DFT results

- Nb2BN (Cmcm): r²SCAN energy below which phonons contribute half of the electrical resistivity at 77 K 16 meV
- Sc2Ba3F12 (P4/mbm): r²SCAN maximum phonon frequency 537 cm^-1, highest zone-centre LO frequency 533 cm^-1, mean phonon frequency 245 cm^-1, first-moment Debye temperature 470 K, largest phonon band gap 0 cm^-1, zero-point vibrational energy 45.6 meV atom⁻¹
- ZnRu2Sc3 (P4/mmm): r²SCAN electron–phonon coupling constant λ 0.35, partial λ of the lowest three phonon branches relative to λ_tot 43 %, superconducting Tc 0.00 K, superconducting critical temperature Tc (anisotropic calculation) 0.24 K, Sommerfeld constant γ including the electron-phonon factor (1 + λ) 12 mJ/(K² mol of formula units), N(EF) for both spins 0.62 per eV per atom
- PbPt5Si (P4/mmm): PBEsol + SOC temperature coefficient of resistivity at room temperature 0.35 % per K, ρ(77 K) 6.8 micro-ohm cm, ρ_wire (8 nm, 300 K, best of three axes) 48 micro-ohm cm, current-weighted electron mean free path at room temperature 15 nm, τ_Drude (300 K) 28 fs, electron thermal conductivity ke at room temperature (WF law) 23 W/(m K)
- monoclinic GaAlO3 (C2/m), at 600 K: r²SCAN phonon frequency at which cumulative κ_lat reaches 50% of the total 105 cm^-1, phonon frequency at which cumulative κ_lat reaches 90% of the total 293 cm^-1
- δ-TaON: r²SCAN main Raman peak position 696 cm^-1, area percentage of the strongest Raman peak 33, differential Raman cross section per unit volume of the strongest line 2200 ×10⁻⁹ per cm per sr, Raman efficiency summed over all modes 6900 ×10⁻⁹ per cm per sr, mean ε∞ 6.69
- Ga5CuS8 (P-42m): r²SCAN single-axis rms displacement u_rms (Cu, 0 K) 0.053 Å, single-axis rms displacement u_rms (Ga, 0 K) 0.043 Å, single-axis rms displacement u_rms (S, 0 K) 0.051 Å
- rhombohedral BiI3 (R-3): r²SCAN+rVV10 maximum phonon frequency 151 cm^-1, highest zone-centre LO frequency 151 cm^-1, mean phonon frequency 73 cm^-1, first-moment Debye temperature 139 K, largest phonon band gap 10 cm^-1, zero-point vibrational energy 13.5 meV atom⁻¹
- AlSnSbO6 (P-31c), at 600 K: r²SCAN κ_lat 11 W/(m K), lattice thermal conductivity κ_pure of isotopically pure material 11 W/(m K), lattice thermal conductivity including grain-boundary scattering (100 nm grains) 7.2 W/(m K), thermal diffusivity of the lattice 3.0 mm²/s, isochoric volumetric heat capacity 3.51 MJ/(m³ K), heat-capacity-weighted mean anharmonic linewidth relative to frequency (%) 1.6
- Ta2Si (I4/mcm), T = 300 K: r²SCAN size of cubic forces relative to harmonic forces in per cent for classical thermal motion 11, four-phonon share of heat-carrying phonon scattering in per cent 20, percentage of lattice thermal conductivity from wave-like tunnelling 0.00
- MnGaTaO6 (P42nm): r²SCAN+U (remark: without LO-TO splitting) top zone-centre optical mode 846 cm^-1
- ReTi2B2 (P4/mbm): HSE06 + SOC undoped Seebeck coefficient α at room temperature (scattering rate ∝ DOS) 2 μV/K, undoped Seebeck coefficient α at 600 K (scattering rate ∝ DOS) 7 μV/K, undoped Seebeck coefficient α at 900 K (scattering rate ∝ DOS) 10 μV/K